{"compound": "BaAuScTe2Se", "space_group": "Cmcm", "method": "r2SCAN+SOC", "valence spin splitting [meV]": 0.00, "valence spin splitting coefficient α [eV Å]": 0.00, "conduction spin splitting [meV]": 0.00, "conduction spin splitting coefficient α [eV Å]": 0.00}
{"compound": "Sr14Sn3As12", "space_group": "R3", "method": "r2SCAN+SOC", "valence spin splitting [meV]": 0.00, "conduction spin splitting [meV]": 3}
{"compound": "α-hexaboron monoxide", "method": "r2SCAN+SOC", "valence spin splitting [meV]": 0.00, "valence spin splitting coefficient α [eV Å]": 0.00, "conduction spin splitting [meV]": 0.00, "conduction spin splitting coefficient α [eV Å]": 0.00}
{"compound": "Y2Sc4C3S3", "space_group": "C2/c", "method": "r2SCAN+SOC", "valence spin splitting [meV]": 0.00, "valence spin splitting coefficient α [eV Å]": 0.00, "conduction spin splitting [meV]": 0.00, "conduction spin splitting coefficient α [eV Å]": 0.00}
{"compound": "K2VSe2S", "space_group": "P-1", "method": "r2SCAN+SOC", "valence spin splitting [meV]": 0.00, "valence spin splitting coefficient α [eV Å]": 0.00, "conduction spin splitting [meV]": 0.00, "conduction spin splitting coefficient α [eV Å]": 0.00}
{"compound": "C13H10ClNO3S", "space_group": "P-1", "method": "r2SCAN+SOC", "valence spin splitting [meV]": 0.00, "valence spin splitting coefficient α [eV Å]": 0.00, "conduction spin splitting [meV]": 0.00, "conduction spin splitting coefficient α [eV Å]": 0.00}
{"compound": "Sc2S2ICl", "space_group": "Pmm2", "method": "r2SCAN+SOC", "valence spin splitting [meV]": 0.00, "conduction spin splitting [meV]": 4}
{"compound": "CeRuH6", "space_group": "R-3m", "method": "r2SCAN+SOC", "valence spin splitting [meV]": 0.00, "valence spin splitting coefficient α [eV Å]": 0.00, "conduction spin splitting [meV]": 0.00, "conduction spin splitting coefficient α [eV Å]": 0.00}
{"compound": "CsAuF3", "space_group": "C2/m", "method": "r2SCAN+SOC", "valence spin splitting [meV]": 0.00, "valence spin splitting coefficient α [eV Å]": 0.00, "conduction spin splitting [meV]": 0.00, "conduction spin splitting coefficient α [eV Å]": 0.00}
{"compound": "Y2O2IBr", "space_group": "P4mm", "method": "r2SCAN+SOC", "valence spin splitting [meV]": 0.00, "conduction spin splitting [meV]": 40}
{"compound": "Cs2PbCdO4", "space_group": "I-4", "method": "r2SCAN+SOC", "valence spin splitting [meV]": 0.00, "conduction spin splitting [meV]": 0.00}
{"compound": "silver bismuth tungstate", "space_group": "I-4", "method": "r2SCAN+SOC", "valence spin splitting [meV]": 70, "valence spin splitting coefficient α [eV Å]": 0.19, "conduction spin splitting [meV]": 260}